First-principles data

Crystal	Case	Functional	d(P–O) for the 3 closest O atoms [angstrom]	Longitudinal force constant Φ_L(P–O) for the 3 O atoms nearest to P [eV/Å²]	P–O distance (4th to 6th nearest O atoms) [angstrom]	P–O stretching force constant for the 4th to 6th nearest O atoms [eV/Å²]
corundum (Al2O3)	P replacing Al (PAl), charge state q = 0	HSE06	1.70	9.1	2.40	1.4